Calculated properties

compound  system  theory  remark  result
clean Ru(0001) surface  C atom (in C14H18Ru; bonded to 2 C and Ru, and to Ru of the surface) of reacted Ru(EtCp)2 (rearranged), θ = 0.99 nm⁻²  PBEsol ΔSCF on r2SCAN+rVV10 geometries  its lab check passed, but had no case like this; other products may be lower  C 1s binding energy (referenced to the Fermi level, calibrated to one measured line) 284.02 eV
amorphous InGaO_x (In/Ga = 2/1)  O atom (bonded to 3 In and 1 Ga; 2.35 Å from the defect) at an O vacancy holding two H (charge +2; as one H on metal and a hydroxyl; the missing O was bonded to 1 In and 2 Ga; nearest metals Ga at 2.0 Å, Ga at 2.1 Å, In at 2.4 Å, In at 3.0 Å and Ga at 3.7 Å)  HSE06 on r2SCAN geometries  such values missed their lab check; a learned potential made the glass  nuclear quadrupole coupling constant C_Q of ¹⁷O 3.63 MHz
amorphous In-Zn oxide (In:Zn = 1:2)  O atom (bonded to 2 In and 2 Zn at 1.90 to 2.22 Å), defect-free, quenched sample 5  HSE06 on r2SCAN geometries  such values missed their lab check; a learned potential made the glass  nuclear quadrupole coupling constant C_Q of ¹⁷O -3.24 MHz
Mo(CO)₆/chlorinated m-HfO₂(1̄11) with 2.3 terminal + 6.9 bridging Cl nm⁻²  coverage 0.76 per nm², intact  RPA@PBEsol//r2SCAN+rVV10  not checked against measurements  binding energy to the surface (negative if bound) -0.42 eV
near-interface As-Ga3 dangling bond for HfO$_{2}$ on GaAs(110)  1.2 Å into the GaAs from interface 2, the lower (110) face of GaAs against HfO2, total charge 0, reaction: As• + H2O → As-OH + H  r2SCAN+rVV10  one path at one site in one model; the released atom ends up bonded, not free; an end point may not be fully relaxed; more than one step, with one saddle converged; the path dips below its start; not checked against measurements  activation energy of the forward reaction 2.02 eV
gaseous Nb(OEt)5  name: pentaethoxoniobium  G0W0@ωB97X-D3(BJ)//ωB97X-D3(BJ)  not checked against measurements  ionisation energy of occupied level 19, counted from the highest, degenerate levels grouped 19.8 eV; ionisation energy of occupied level 20, counted from the highest, degenerate levels grouped 20.0 eV; ionisation energy of occupied level 21, counted from the highest, degenerate levels grouped 23.7 eV; ionisation energy of occupied level 22, counted from the highest, degenerate levels grouped 29.6 eV; ionisation energy of occupied level 23, counted from the highest, degenerate levels grouped 30.1 eV
the reaction Rh(C2H4)2(Cp)* → Rh(C2H4)2* + (Cp)* on Rh(111) precovered with 7.6 CO per nm²  1.57 nm² cell  harmonic transition-state theory on r2SCAN+rVV10//rev-vdW-DF2  the same calculation in rev-vdW-DF2 missed its lab check on clean surfaces' barriers; DFT didn't follow the whole path; the slab's lower magnetic state isn't used; may be too fast, as any rise to the separated fragments isn't counted  decadic logarithm of the forward rate coefficient in s⁻¹ at 200 °C 5.7; decadic logarithm of the forward rate coefficient in s⁻¹ at 300 °C 6.9; decadic logarithm of the forward rate coefficient in s⁻¹ at 400 °C 7.7
non-crystalline Al$_{2}$O$_{3}$ layer over a non-crystalline InGa$_{3}$Zn$_{2}$O$_{8}$ underlayer  added S atom (bonded to 3 O at 1.50 to 1.60 Å; 0.3 Å into the amorphous InGa3Zn2O8 from the interface) at an O vacancy with added S (charge +6; 0.3 Å into the amorphous InGa3Zn2O8 from the interface) in a stack  PBEsol ΔSCF on HSE06 geometries  atoms' shifts narrowly missed their lab check; one small model of the interface; includes a wider rearrangement of the stack; an unsure alignment; atoms move off their sites; the passivant doesn't stay bonded at the defect  S 2p3/2 photoelectron binding energy E$_{b}$ (from the a-InGa$_{3}$Zn$_{2}$O$_{8}$ valence-band top, scale anchored to one experimental line) 166.18 eV